DFT results

HSE06 on r2SCAN geometries run on amorphous InGaZnO4 quenched at 3 K/ps, O atom (neighbours Ga at 2.03 Å (which has 4 O), In at 2.15 Å (6 O), In at 2.29 Å (5 O), In at 2.37 Å (6 O); 2.38 Å from the defect) at an O vacancy (charge +1; the missing O was bonded to 1 In, 1 Ga and 1 Zn; nearest metals Ga at 1.6 Å, Zn at 1.8 Å, In at 2.0 Å, Zn at 3.4 Å and In at 3.4 Å) (remark: not checked against measurements; a learned potential made the glass; this form is never the stable one in HSE06) finished: A_iso(¹⁷O) = -133 MHz, ¹⁷O hyperfine tensor eigenvalue closest to zero = -111 MHz, intermediate-magnitude principal value of the ¹⁷O hyperfine tensor = -112 MHz, principal ¹⁷O HFCC (largest in magnitude) = -175 MHz